- Al7BN8 (Cm), Be substituting for B, an ordered alloy: DD-RSH-CAM minimum Be–N interatomic distance in charge state +1 1.63 Å, beryllium displacement from the lattice site in the +1 charge state 0.35 Å, minimum Be–N interatomic distance in charge state 0 1.70 Å, beryllium displacement from the lattice site in the 0 charge state 0.46 Å, minimum Be–N interatomic distance in charge state -1 1.79 Å, beryllium displacement from the lattice site in the -1 charge state 0.01 Å
- zinc blende boron nitride, Be substituting for B: HSE06 minimum Be–N interatomic distance in charge state 0 1.63 Å, beryllium displacement from the lattice site in the 0 charge state 0.03 Å, minimum Be–N interatomic distance in charge state -1 1.65 Å, beryllium displacement from the lattice site in the -1 charge state 0.00 Å